First-principles data

Crystal, Space group, Case, Theory, Remark, Substitutional energy [eV]
6H-BaRuO3, P63/mmc, "Se substituting for O (site 2 of 2), 1 in 18", r²SCAN, -, 4.27
La6Bi2AsTe3, P-1, "Pb substituting for Bi, 1 in 6", r2SCAN+SOC, doubtful: it includes the strain energy of another functional's geometry, 0.63
La4GePTe2, P2/m, "substitutional bromine impurity at the phosphorus site, 1 in 4", SevenNet-l3i5 (machine-learned potential), -, 0.03
Pb6Se5Te, P-3m1, "substitutional bismuth impurity at the lead site (site 1 of 3), 1 in 18", r²SCAN, -, 1.31
Hf2MnPd9, P4/mmm, "substitutional niobium impurity at the hafnium site, 1 in 4", HSE, doubtful: it includes the strain energy of another functional's geometry, 1.74
KFeF3, Pm-3m, "Ba substituting for K, 1 in 8", WC, doubtful: it includes the strain energy of another functional's geometry, -0.94
InAl2B2As5, Cm, "Cd substituting for Al (site 2 of 2), 1 in 6", SevenNet-0 (machine-learned potential), -, 1.00
In2Ga4Te5Se, -, "substitutional iodine impurity at the tellurium site (site 3 of 5) in a sheet, 1 in 15", HSE, doubtful, 1.06
La3BiO, R-3m, "Ge substituting for Bi, 1 in 7", PET-MAD-S 1.6 (machine-learned potential), -, 0.38
Na3ScF6, P21/c, "Ti substituting for Sc, 1 in 4", r2SCAN+D3(BJ)-ATM, -, 2.39
Li2Sb, P-62c, "substitutional germanium impurity at the antimony site (11-fold site), 1 in 12", LDA, doubtful: it includes the strain energy of another functional's geometry, 1.22
MgCd2SSe2, Cm, "Bi substituting for Se (site 4 of 4), 1 in 12", MACE-MPA-0 (machine-learned potential), -, 2.60
ordered ZnSe0.5Te0.5, P-4m2, "substitutional chlorine impurity at the selenium site, 1 in 8", MACE-MPA-0+D3(BJ) (machine-learned potential), -, 0.00
Cu3AsSe4, P-43m, "substitutional antimony impurity at the selenium site, 1 in 16", optB86b-vdW, doubtful: it includes the strain energy of another functional's geometry, 0.82
Mg4HfSnO8, F-43m, "substitutional bismuth impurity at the tin site, 1 in 4", MS-PBEl, doubtful: it includes the strain energy of another functional's geometry, 2.38
Zn2BiVO6, P-1, "substitutional germanium impurity at the bismuth site, 1 in 4", HSE, -, 0.69